1. Ti₂MoSi₆ (titanium molybdenum silicide) (C222), neutral Mo-site vacancy, 36-site supercell: PBEsol density of states within about 0.4 eV of the Fermi level 0.361 states/eV per atom
2. rocksalt scandium monosulphide: vdW-DF-cx density of states within about 0.4 eV of the Fermi level 0.547 states/eV per atom
3. Sc₃NSe₃ (P6̄2m): PBEsol density of states within about 0.4 eV of the Fermi level 0.106 states/eV per atom
4. NbMoS₄ (niobium molybdenum sulfide) (Cm), Bi incorporated on the S sublattice (site 1 of 4), on 1 of 24 sublattice sites: PBE+D3(BJ) density of states within about 0.4 eV of the Fermi level 0.405 states/eV per atom
5. Ge₅As₃ (Pm3̄m): PBE density of states within about 0.4 eV of the Fermi level 0.438 states/eV per atom
6. C15 CaAl₂ (Fd3̄m), La incorporated on the Ca sublattice, x_La = 12.5%: PBE density of states within about 0.4 eV of the Fermi level 0.514 states/eV per atom
7. α-elemental tantalum, substitutional W impurity, on 1 of 32 sublattice sites: r2SCAN+rVV10 density of states within about 0.4 eV of the Fermi level 1.185 states/eV per atom
8. TiVSi₄ (titanium vanadium silicide) (F222): PBE density of states within about 0.4 eV of the Fermi level 0.365 states/eV per atom